DFT results

rev-vdW-DF2 run on reaction Al(acac)(CH3)2* → Al(CH3)2* + acac* on Mo(110), acac: acetylacetonate (remark: this method puts whole depositions too far uphill) finished: ΔE of reaction with adsorbates at infinite separation = 0.36 eV
HSE06-D3(BJ)//r²SCAN+rVV10 run on OH-terminated amorphous HfO₂ (6.7 OH nm⁻²), reaction OH* + EtOH → OEt* + H2O (EtOH = ethanol), 1.19 nm² periodic slab model (remark: not checked against measurements; one patch of a glass that a learned potential made) finished: reaction energy from the separated reactants to the adsorbed products = -0.97 eV, ΔE_rxn (separated reactants → separated products) = -0.12 eV, ΔE_des (gaseous product) = 0.85 eV
optB88-vdW//rev-vdW-DF2 run on surface dissociation step C₂H₂(ad) → 2 CH(ad) on rhodium(211) (remark: not checked against measurements) finished: ΔE of reaction with adsorbates at infinite separation = -0.16 eV
r²SCAN+rVV10//rev-vdW-DF2 run on breakdown of SiCl₂CH₃ already adsorbed on cobalt (0001) into CH₃* and SiCl₂* (remark: not checked against measurements) finished: ΔE of reaction with adsorbates at infinite separation = 0.29 eV
optB88-vdW//rev-vdW-DF2 run on breakdown of CH₃C(O)₂CHC(CH₃)O already adsorbed on copper (111) into CH₃C(CH)O* and CH₃C(O)O* (remark: not checked against measurements) finished: ΔE of reaction with adsorbates at infinite separation = -0.73 eV
rev-vdW-DF2//r²SCAN+rVV10 run on TiN(100) (clean surface), reaction Ru(C6H6)(chd) → Ru(chd)* + C6H6* (Ru(C6H6)(chd) = (benzene)(1,3-cyclohexadiene)ruthenium) at a full inhibitor layer of acetic acid (bound by AcOH → C2H3O2* + ½ H2; 5.6 per nm²), less one molecule per cell,, 1.78 nm² periodic slab model (remark: not checked against measurements; its electronic state is in doubt) finished: reaction energy from the separated reactants to the adsorbed products = -0.67 eV
HSE06-D3(BJ)//r²SCAN+rVV10 run on amorphous SiO2 with 4.1 OH per nm², reaction [C2HN3]H* + RuO4 → [C2HN3]ORuO2(OH)* at a full inhibitor layer of 1,2,4-triazole (bound by triazole + OH* → C2H2N3* + H2O; 3.4 per nm²), less one molecule per cell,, 1.45 nm² cell (remark: not checked against measurements; one patch of a glass that a learned potential made; the slab has a lower form) finished: reaction energy from the separated reactants to the adsorbed products = -2.55 eV
optB88-vdW//rev-vdW-DF2 run on CH₃NHCH₂CH* dissociation to CH₃NCH₂CH* + H* on the NiSi(111) surface exposing both Ni and Si (remark: not checked against measurements) finished: ΔE of reaction with adsorbates at infinite separation = -0.51 eV